Simulation summary

compound  symmetry  theory  result
Pr₂SiO₄(CN₂)  P1̄  r2SCAN  m* of holes at 3° from the a-axis 0.64 m0; hole effective mass along a direction 21° from [11̄1̄] 4.0 m0; hole effective mass along a direction 17° from [011̄] 9.2 m0
ScPdAs  P-62m  r2SCAN  average volume of scandium atoms by Bader partitioning 11.0 Å3; average volume of palladium atoms by Bader partitioning 19.3 Å3; average volume of arsenic atoms by Bader partitioning 21.1 Å3
RuTeSe  Fdd2  r2SCAN  electron effective mass along [010] 0.96 m0; c-axis electron effective mass 1.1 m0; me*[100] 1.2 m0
Ta₅Al₄  P6₃/mcm  r2SCAN  unscreened plasma energy of the conduction electrons 2.75 eV; minimum unscreened plasma energy over polarizations 2.55 eV; lowest plasmon excitation energy 19.40 eV; solar absorptance at zero transmittance 44 %; visible transmittance T_vis at a film thickness of 10 nm 23 %; width of the photon-energy range with hyperbolic dispersion 0.00 eV
InF3  Pnma  r2SCAN  me*[100] 0.50 m0; electron effective mass along [010] 0.51 m0; c-axis electron effective mass 0.52 m0
La₅ScIn₆  Immm  r2SCAN  R(450 nm) 57 %; R(550 nm) 61 %; R(633 nm) 58 %; R(650 nm) 58 %
TiVGeC  P6̄m2  r2SCAN  density of states at the Fermi level 0.49 per eV per atom
Ba₂BiFeO₅  Cmc2₁  r2SCAN+U  E_hull 80 meV/atom; ρ 6.54 g/cm^3; energy of formation including the spin-orbit interaction -2.143 eV per atom
La₂Cu₄AgGa₃  P4̄m2  r2SCAN  CIE L* 80; CIELAB a* 4; CIELAB b* 7; chroma C* 9
RaPb₂Br₆  P3̄1m  r2SCAN+rVV10  atomic volume 40.0 A^3/atom
Sr₂GaSbTe₅  Cmc2₁  r2SCAN+rVV10  Te 5s electron count per atom (filled states) 1.8; Te 5s-band center vs. VBM (occupied states) -10.81 eV; Te 5p electron count per atom (filled states) 4.7; Te 5p-band center vs. VBM (occupied states) -2.21 eV
Ba₃Pd₃In  Cmcm  r2SCAN  Drude plasma energy ħΩ_p 2.17 eV; r.m.s. Fermi speed 2.65 ×10⁵ m/s; bulk resistivity × electron mean free path 31.4 ×10⁻¹⁶ Ω m²; minimum plasma frequency 1.62 eV; Drude plasma energy (maximum over directions) 2.75 eV; ρ0λ along the best axis 22.5 ×10⁻¹⁶ Ω m²
LaNiPdSn2  P4/nmm  r2SCAN  Ni–Sn nearest-neighbor distance 2.55 Å; Pd–Sn nearest-neighbor distance 2.65 Å; La–Ni nearest-neighbor distance 3.36 Å
EuMo₆S₈  R3̄  r2SCAN  Eu-site Vzz -15.1 ×10²¹ V/m²; η of the EFG at Eu 0.02; absolute value of the nuclear quadrupole coupling constant of europium 329 MHz; position of the highest-frequency peak in the europium NQR spectrum 98.7 MHz; Mo-site Vzz 3.24 ×10²¹ V/m²; η of the EFG at Mo 0.83
La₂AuAs  Cmcm  r2SCAN+rVV10  bulk modulus B 68 GPa
HfIrSi  Pnma  r2SCAN  enthalpy of formation -1.16 eV per atom